Simulation summary

With ωB97M-V//r²SCAN+rVV10, we obtain for the reaction O-H* + O-PCl2* → (O)2PCl* + HCl (later ligand exchange; following O-H* + PCl3 → O-PCl2* + HCl; the grafted P is bonded to one O of the surface) on amorphous SiO<sub>2</sub> with 4.1 OH groups per square nanometer (1.45 nm² cell) (remark: r2SCAN+rVV10 missed its lab check on barriers; one patch of a glass that a learned potential made) an energy barrier of 1.40 eV and an activation energy of the reverse reaction starting from the adsorbed products of 1.45 eV.